## (010) CaScAuTe<sub>3</sub> surface (P2<sub>1</sub>/m), 10.3 Å film
HISS results
calculated bandgap: 1.0 eV

## Ba<sub>3</sub>Sr<sub>3</sub>Sn<sub>2</sub>O<sub>2</sub> (R-3m)
LAK results
calculated bandgap: 0.0 eV